First-principles data

Crystal & Method & Remark & log10 of the forward rate constant in s⁻¹ at 200 °C & log10 of the forward rate constant in s⁻¹ at 300 °C & log10 of the forward rate constant in s⁻¹ at 400 °C & log10(k_rev/s⁻¹) at 300 °C, per site at unit coverages \\
\hline
the reaction CH3O* → CH3* + O* on Mo(110) & harmonic transition-state theory on RPBE//rev-vdW-DF2 & a stray imaginary mode, so a lower structure may lie near & 2.4 & 4.5 & 5.9 & -8.3 \\
transfer of the CH3C(O)CHC(CH2)O ligand from adsorbed Ru(CH3C(O)CHC(CH2)O) to the Ru(10-11) surface, giving Ru* and CH3C(O)CHC(CH2)O* & harmonic transition-state theory on optB88-vdW//rev-vdW-DF2 & the same calculation in rev-vdW-DF2 missed its lab check on barriers & 5.8 & 7.0 & 8.0 & 4.6 \\